Computed values

formula  space group  system  theory  remark  result
beta-carborundum  -  $\mathrm{Na_{C}}$, charge state +3, off-center Na, free-carrier scattering neglected  PBEsol (partly with r2SCAN force constants) + T-matrix and Boltzmann transport  the same calculation in r2SCAN missed its lab check on dopants that give free carriers; the defect's scattering is probably a little low; from a small supercell, whose images affect the defect strongly; rough, as a distortion around the defect is nearly unstable  lattice thermal conductivity at 300 K (1e17 defects/cm³) 480 W/(m K); lattice thermal conductivity at 300 K (1e18 defects/cm³) 462 W/(m K); lattice thermal conductivity at 300 K (1e19 defects/cm³) 360 W/(m K); lattice thermal conductivity at 300 K (1e20 defects/cm³) 147 W/(m K)
α-aluminum(III) oxide  R-3c  $\mathrm{Ni_{i}}$, defect charge +2, spin moment 2 μ$_B$, concentration 1·10²⁰ cm⁻³, neglecting scattering by free electrons and holes  HSE06 (partly with r2SCAN force constants) + T-matrix and Boltzmann transport  the same calculation in r2SCAN missed its lab check on dopants that give free carriers; the defect's scattering is probably a little low; leaves out scattering by the defect's spin or reorientation  lattice thermal conductivity at 300 K (perpendicular to c) 28.7 W/(m K); lattice thermal conductivity at 300 K (along c) 30.0 W/(m K)
C  Fd-3m  Ga on C's site, charge -1, no free-carrier scattering, 1e20 defects/cm³  PBEsol (partly with r2SCAN force constants) + T-matrix and Boltzmann transport  the same calculation in r2SCAN missed its lab check on dopants that give free carriers  lattice thermal conductivity at 300 K (free paths limited by boundaries to 20 nm) 64.2 W/(m K); lattice thermal conductivity at 300 K (free paths limited by boundaries to 100 nm) 172 W/(m K); lattice thermal conductivity at 300 K (free paths limited by boundaries to 1000 nm) 321 W/(m K)
zinc-blende GaP  F-43m  C on P's site, charge -1, no free-carrier scattering, 1e20 defects/cm³  HSE06 (partly with r2SCAN force constants) + T-matrix and Boltzmann transport  the same calculation in r2SCAN missed its lab check on dopants that give free carriers  lattice thermal conductivity at 300 K (with only the defect's mass change) 106 W/(m K)